DFT results

We ran DFT-r2SCAN on Mn2CoSn (space group F-43m) (+2.4% [111] uniaxial strain, lateral dimensions fixed) and found that its lowest optical phonon at the zone centre (negative if imaginary) is 119.2 cm⁻¹.

We ran DFT-r2SCAN on Sr2YAgSe4 (space group P2/m) (at 4 GPa) and found that its calculated band gap is 0.9 eV.